dissociative electron attachment to gas-phase IrH(PF3)4 yielding H⁻ and Ir(PF3)4 by r2SCAN-D4//ωB97X-D3(BJ) (remark: not checked against measurements) → thermochemical threshold energy at 0 K 2.78 eV
acetylacetone (enol) adsorbed on Ru(0001), with a quarter layer of O in hcp hollows (2×2), coverage 0.99 per nm², intact by r2SCAN+rVV10 → net Bader charge on the adsorbate 0.04 e, work function change on adsorption -1.60 eV
two-atom system of uncharged Cl and Cs in free space, for the lowest-energy unrestricted determinant found by scalar-relativistic r2SCAN → net number of unpaired spins (2.2 Å apart) 0.00, net number of unpaired spins (2.4 Å apart) 0.00
Si32C16O48H32 model of organosilicate glass (SiCOH) in which one bridge in four is CH2, reaction Si-O + NH3 → Si-NH2 + H-O of one molecule with one Si-O bond, at the bond with the lowest-energy activated complex found by r2SCAN on r2SCAN+rVV10 geometries (remark: barely checked against measurements; the glass is a bond-switching model; probably about 0.2 eV too low, to judge by coupled cluster on molecules) → activation barrier (from the molecule's lowest state beside the bond) 1.40 eV
gaseous Mo(allyl), name: (allyl)molybdenum by binary-encounter-Bethe (BEB) theory on Hartree-Fock orbitals with an ωB97M-V threshold (remark: not checked against measurements; Hartree-Fock's electronic state may differ from DFT's) → total electron-impact ionization cross section at 8 eV 0.269 Å², total electron-impact ionization cross section at 10 eV 1.07 Å², total electron-impact ionization cross section at 12 eV 2.40 Å², total electron-impact ionization cross section at 15 eV 4.39 Å², total electron-impact ionization cross section at 20 eV 7.52 Å², total electron-impact ionization cross section at 30 eV 11.5 Å²
amorphous In-Ga-Zn-O (In:Ga:Zn = 2:1:2), In atom (bonded to 6 O; 2.65 Å from the defect) at an O vacancy holding one H (charge +1; as H on metal; the missing O was bonded to 1 In and 2 Ga; nearest metals Ga at 2.1 Å, Ga at 2.4 Å, In at 2.7 Å, Zn at 3.2 Å and Zn at 3.2 Å) by LAK on r2SCAN geometries (remark: such values missed their lab check, which had only other elements; a learned potential made the glass) → quadrupole coupling C_Q of ¹¹⁵In -262 MHz
two-atom system of uncharged Na and La in free space, collision: head-on, energy: CM frame, electronic state: lowest found by scalar-relativistic Hartree-Fock (remark: not checked against measurements) → distance of closest approach (at 1 eV) 2.569 Å, distance of closest approach (at 3 eV) 2.158 Å, distance of closest approach (at 10 eV) 1.747 Å, distance of closest approach (at 30 eV) 1.400 Å, distance of closest approach (at 100 eV) 1.023 Å, distance of closest approach (at 300 eV) 0.768 Å
Ga-substituted m-phase ZrO2 (P21/c) with a Ga cation fraction of 12.5% and a compensating O-vacancy fraction of 3.12%, lattice-matched to the polar phase's (001) plane under 0% biaxial strain, own minimum-energy orientation, cation disorder from a single Zr28Ga4O62 SQS by HSE06 on r2SCAN+rVV10 geometries (remark: not checked against measurements) → calculated band gap (counting any defect levels) 5.2 eV